We ran AM05 on ordered Sr0.5Ca0.5RuO3 (space group Amm2, No. 38) (+1.6% uniaxial strain along [001], other dimensions held) (remark: doubtful) and found that its maximum atom-resolved spin moment is 0.000 μB.